DFT results

At the GGA-PBE level, a Hf dopant on a Ti site in a sheet of titanium diselenide (doped with 25% hafnium) shows a vertical distance between the top and bottom atoms of 3.138 Å, an average distance from the dopant site to its 6 nearest neighbors of 2.654 Å and a per-atom area change ΔA/A_0 of 3.692 %.

At the GGA-PBEsol level, a neutral S vacancy in a sheet of titanium(IV) sulfide (simulation box of 48 atoms) shows a vertical distance between the top and bottom atoms of 3.020 Å, an avg. 1NN radial relaxation around the defect (+ outward, − inward) of 0.379 Å and a maximum displacement of a host atom from its unrelaxed position of 0.382 Å.